Simulation summary

Within ωB97X-D3(BJ), the gas-phase abstraction from the antimony complex Sb(N(CH3)2)3 by CH3, yielding Sb(CH3NCH2)(N(CH3)2)2 and CH4 is found to have a Hirshfeld charge on the Sb in the first product of 0.47 e, a C-H distance (new bond in the second product) of 1.10 Å, a C-H Mayer bond order (new bond in the second product) of 1.00 and a Hirshfeld charge on the C in the second product of -0.17 e.